Calculations on a Ga atom (bonded to 4 O; 3.10 Å from the defect) at interstitial H (charge -1; as H on metal; nearest metals In at 1.9 Å, Zn at 1.9 Å, In at 2.3 Å, Ga at 3.1 Å and In at 3.3 Å) in amorphous InGaZnO4 of low density (4.75 g/cm³) with r²SCAN (remark: not checked against measurements; a learned potential made the glass; usually not the lowest form at this charge; includes a lasting rearrangement of the glass; without the cell's charged background, about 0.2 eV higher per unit of positive charge; with the core hole its sign may differ) yield an initial-state Ga 1s binding-energy shift (relative to its element's mean in the defect-free film) of -0.76 eV and an initial-state Ga 1s binding-energy shift (relative to the same atom without the defect) of -0.06 eV. Calculations on a Ga atom (bonded to 5 O; to 4 O without the defect; 3.18 Å from the defect) at interstitial H (charge +1; as a hydroxyl; nearest metals Ga at 2.3 Å, Ga at 2.6 Å, Ga at 2.7 Å, Ga at 2.8 Å and Ga at 2.9 Å) in amorphous Ga2O3 with r²SCAN (remark: not checked against measurements; a learned potential made the glass; includes a lasting rearrangement of the glass; without the cell's charged background, about 0.2 eV higher per unit of positive charge; with the core hole its sign may differ) yield an initial-state Ga 1s binding-energy shift (relative to its element's mean in the defect-free film) of 0.16 eV and an initial-state Ga 1s binding-energy shift (relative to the same atom without the defect) of 0.14 eV.